Simulation summary

Crystal  Symmetry  Method  Result
Ca2 H1 K2 Na1 O20 Si7 Ti1  P$\bar{1}$, #2  r2SCAN  average O Bader charge -1.61 e
O7 Rh2 Zr2  Fd$\bar{3}$m, #227  r2SCAN  V$_{zz}$(Rh) -6.39 ×10²¹ V/m²; EFG asymmetry parameter η at the Rh site 0.00; V$_{zz}$(Zr) 0.57 ×10²¹ V/m²; EFG asymmetry parameter η at the Zr site 0.00; size of the Zr NMR quadrupolar coupling C$_{Q}$ 2.42 MHz; highest-frequency Zr NQR line 0.725 MHz